At the HSE06-D3(BJ)//r2SCAN+rVV10 level, the reaction O-H* + Sn(OMe)4 → O-Sn(OMe)3* + MeOH (first ligand exchange) on α-cristobalite SiO2(101) with a single-silanol density of 4.9 nm⁻² (simulation cell of area 1.63 nm²) (remark: not checked against measurements) shows an E(pre-reaction complex) − E(surface) − E(gas-phase reactant) of -1.59 eV, an overall reaction energy ΔE (isolated reactants → isolated products) of -1.02 eV, a reaction energy from separated reactants to separated products at the most favorable site found of -1.20 eV, a reaction energy from isolated reactants to adsorbed products (before desorption) of -1.70 eV and a desorption energy of the gaseous byproduct of 0.69 eV.